Formula	Space group	Method	Result
Sr6GaN2	C2/m	r²SCAN+rVV10	elastic constant (C46) 2.6 GPa
cubic GaPtCoSc	No. 216	r2SCAN meta-GGA	interband ε2 (3 eV) 12; interband ε2 (5 eV) 11
triclinic MgCoSn$_{2}$V$_{3}$P$_{6}$O$_{24}$	No. 1	r²SCAN+U	electrons per atom (filled shells, V 3d) 3.0; band centre from the valence band top (filled shells, V 3d) -2.99 eV; electrons per atom (filled shells, P 3p) 1.0; band centre from the valence band top (filled shells, P 3p) -6.82 eV; electrons per atom (filled shells, O 2p) 5.0; band centre from the valence band top (filled shells, O 2p) -4.64 eV
trigonal AgSb$_{4}$Se$_{7}$	No. 164	r²SCAN+rVV10	shear modulus 18.0 GPa; Young's modulus 46.8 GPa; Poisson ratio 0.30; density 6.15 g/cm³; hydrostatic bulk modulus 35.9 GPa; universal anisotropy index 0.89